First-principles data

Calculations on the (001) surface of MnTe2 in Pa-3 (9.6 Å film) with PET-OMat-S (machine-learned potential) yield a specific surface energy of 0.48 J/m².
With HSE06@PBE, we obtain for a (0001)-oriented rhombohedral yttrium oxyfluoride surface (thickness t = 6.3 Å) an electron affinity (EA) of 1.36 eV.
With GGA-PBE, we obtain for cubic Ta$_{3}$ZrC$_{4}$ in Pm-3m a density of states within about 0.4 eV of the Fermi energy of 0.297 states/eV per atom.
With GGA-PBE, we obtain for a neutral Ni-on-Co antisite (next to 6 Co, 4 Mn and 2 Ni) in MnCo2Ni in Pmm2 (32-atom cell) an average outward displacement of the defect's nearest neighbors of 0.006 angstrom and a displacement d$_{max}$ of the most displaced host atom of 0.020 angstrom.
With MACE-MPA-0 (machine-learned potential), we obtain for neutral antisite In on the As sublattice (In$_{\mathrm{As}}$) (next to 3 Ga and 1 In) in trigonal Ga$_{2}$InAs$_{2}$Sb in P3m1 (vs. pure elements, 24 atoms/cell) a formation energy of 1.18 eV.
Calculations on a sheet of Hf3TiS8 in P-3m1 (2 layers) with HSE06 hybrid DFT yield a calculated band gap of 1.44 eV.
Calculations on tetragonal TaKCsCl$_{6}$ in I-4m2 with GGA-PBE (remark: doubtful: the average over energy may be far from the value at the Fermi level itself, and can even change the other way) yield a density of states within about 0.4 eV of the Fermi energy of 0.554 states/eV per atom.
With r2SCAN meta-GGA, we obtain for a neutral interstitial H atom (H$_{\mathrm{i}}$) in orthorhombic molybdenum tetraboride in Immm (40-atom simulation cell, B-rich chemical potentials) a formation energy of 1.48 eV.